DFT results

[r²SCAN+rVV10] Te2Se (space group P63mc): phonon contribution to the Helmholtz free energy (T = 50 K) = 16 meV/atom, phonon contribution to the Helmholtz free energy (T = 100 K) = 8 meV/atom, phonon contribution to the Helmholtz free energy (T = 200 K) = -23 meV/atom, phonon contribution to the Helmholtz free energy (T = 298 K) = -66 meV/atom, phonon contribution to the Helmholtz free energy (T = 600 K) = -242 meV/atom, phonon contribution to the Helmholtz free energy (T = 1000 K) = -535 meV/atom
[HSE06 + SOC] Na3Ir(NO2)6 (space group R-3m, no. 166), p-type conduction: thermopower at 600 K for a doping level of 1e+18 cm⁻³ = 777 μV K⁻¹, thermopower at 600 K for a doping level of 1e+19 cm⁻³ = 579 μV K⁻¹, thermopower at 600 K for a doping level of 1e+20 cm⁻³ = 381 μV K⁻¹, thermopower at 600 K for a doping level of 1e+21 cm⁻³ = 183 μV K⁻¹
[r²SCAN+U] MnSO4 (space group Pmn21, no. 31): √⟨u²⟩ per Cartesian component for Mn at 298 K = 0.100 Å, √⟨u²⟩ per Cartesian component for S at 298 K = 0.083 Å, √⟨u²⟩ per Cartesian component for O at 298 K = 0.107 Å
[r²SCAN+U] Fe3Si2O8 (space group P21/c, no. 14): phonon contribution to the Helmholtz free energy (T = 50 K) = 83 meV/atom, phonon contribution to the Helmholtz free energy (T = 100 K) = 82 meV/atom, phonon contribution to the Helmholtz free energy (T = 200 K) = 76 meV/atom, phonon contribution to the Helmholtz free energy (T = 298 K) = 63 meV/atom, phonon contribution to the Helmholtz free energy (T = 600 K) = -9 meV/atom, phonon contribution to the Helmholtz free energy (T = 1000 K) = -157 meV/atom
[r²SCAN] barium magnesium oxide (BaMgO2) (space group P3121, no. 152), temp. 600 K: force from third-order IFCs as % of that from second-order IFCs at classical thermal displacements = 24, four-phonon percentage of the total scattering rate of heat-carrying phonons = 12, tunnelling contribution as a percentage of thermal conductivity = 25
[r²SCAN] barium ruthenium hydride (Ba2RuH6) (space group Fm-3m, no. 225), temp. 300 K: frequency at which the normalised accumulated lattice thermal conductivity for 100 nm crystallites reaches 50% = 68 cm⁻¹, frequency at which the normalised accumulated lattice thermal conductivity for 100 nm crystallites reaches 90% = 112 cm⁻¹
[r²SCAN+rVV10 and r²SCAN] Ca3As2P (space group P-62m, no. 189): maximum squared thickness-shear coupling factor = 0.0 %, maximum e31,f = 0.02 C/m2, maximum energy harvesting figure of merit = 0.01 GPa
[r²SCAN] La3NS3 (space group Pnma), at 600 K: median heat-carrier speed in the least thermally conductive direction = 1.3 km/s, median lifetime of heat-carrying phonons along the direction of lowest thermal conductivity = 5.7 ps